1. (1 0 0) Sr2Fe2OSe2F2 surface in I4/mmm, no. 139, 4.0 Å film: PBEsol surface formation energy 0.58 J/m^2